* monoclinic PdCu$_4$ (C2/m, #12), (0 1 0) face, t$_{film}$ = 7.3 Å: r2SCAN+rVV10 vacuum work function 4.66 eV